DFT results

Na2CaSnCl6 (space group R3)
functional: PET-OMAD-S (machine-learned potential)
E_f: -1.77 eV/atom

CsKWO2F4 (space group Cm)
functional: optB88-vdW
E_f: -2.84 eV/atom

AgCuSi (space group P-6m2)
functional: r²SCAN-L
E_f: 0.26 eV/atom

NbPt2Cu (space group Pmmm)
functional: r²SCAN
E_f: -0.54 eV/atom

Na3As (space group Pm-3m)
functional: r²SCAN
E_f: -0.39 eV/atom
experiment: Na3As (P63/mmc): formation enthalpy -217.7 kJ/mol

TaV2W3 (space group Amm2)
functional: HSE06
E_f: -0.05 eV/atom

CsKAu2F8 (space group Imm2)
functional: SG4
E_f: -1.69 eV/atom

Y3N2 (space group P-3m1)
functional: r²SCAN
E_f: -1.56 eV/atom